Simulation summary

formula & symmetry & method & remark & result \\
\hline
Mg2 Mo1 Se6 Sn1 & R-3m, #166 & r²SCAN+rVV10 & the magnetic order is undecided & maximum on-site magnetic moment 1.88 Bohr magnetons; saturation magnetisation μ_0M_s 0.09 T; magnitude of the spin polarisation P at the Fermi energy 26 %; energy advantage of parallel spin alignment over the best alternative arrangement 0.0 meV per magnetic atom \\
Al1 Cu5 La12 S28 Si3 & P1, #1 & rev-vdW-DF2 & - & ΔE_f -1.71 eV per atom \\